First-principles data

With DFT (r2SCAN), we obtain for GaTi2 (space group Cmcm, orthorhombic) an electronic density of states near the Fermi level (within about 0.2 eV) of 0.859 states/eV per atom.